DFT results

HfCl4 adsorbed on a full inhibitor layer of trimethoxy(phenyl)silane (bound by SiPh(OMe)3 + H* → SiC8H11O2* + CH4O; 2.1 per nm²), less one molecule per cell, on amorphous SiO2 with 4.1 OH per 100 Å² of surface (supercell area of 1.45 nm²) was studied in transition-state theory on optB88-vdW//r²SCAN+rVV10 (remark: not checked against measurements; one patch of a glass that a learned potential made; the reference layer relaxed to a lower form; the slab has a lower form; with estimated vibrations), where its Arrhenius activation energy of molecular desorption at 250 °C equals 1.45 eV, its common logarithm of k_des in s⁻¹ for the molecularly adsorbed species leaving intact at 150 °C equals 0.3, its common logarithm of k_des in s⁻¹ for the molecularly adsorbed species leaving intact at 250 °C equals 3.6 and its common logarithm of k_des in s⁻¹ for the molecularly adsorbed species leaving intact at 350 °C equals 5.8.

Within HSE06 ΔSCF on r²SCAN geometries, a Ga atom (neighbours O at 1.80, 1.84, 1.88 and 1.89 Å; nearest metal Ga at 2.71 Å) in amorphous InGaZnO4 (pristine, quenched model 7) (remark: not checked against measurements; a learned potential made the glass) is found to have an EB(Ga 2p) − ⟨EB(Ga 2p, defect-free film)⟩ of 0.67 eV.